DFT-HSE06 gives trigonal sodium hafnium nitride (NaHf₂N₃) (P3̄m1, trigonal) ((0001) plane strained biaxially by +0.5%) a V/N of 12.7 A^3/atom.
DFT-PBEsol gives orthorhombic cobalt tin germanide (Co₃Sn₂Ge₂) (Immm, orthorhombic) a V/N of 15.0 A^3/atom.